- breakdown of Rh(CH3)(CO)2 already adsorbed on rhodium (100) into Rh(CO)2* and CH3*: r²SCAN+rVV10//rev-vdW-DF2 (remark: this method puts whole depositions too far uphill) ΔrE for separately adsorbed species -0.20 eV
- reaction Ir(hfac)(CO)2* + H* → Ir(CO)2* + Hhfac* on Ir(211), Hhfac: hexafluoroacetylacetone (enol), hfac: hexafluoroacetylacetonate: r²SCAN+rVV10//rev-vdW-DF2 (remark: this method puts whole depositions too far uphill) ΔrE for separately adsorbed species -0.37 eV
- CH3CH2I* → CH2CH2I* + H* on Ru(0001) at a TMM precoverage of 2.9 nm⁻², 1.02 nm² cell, tmm: trimethylenemethane: optB88-vdW//rev-vdW-DF2 (remark: not checked against measurements; an adsorbed state may be short-lived) ΔrE for separately adsorbed species 0.88 eV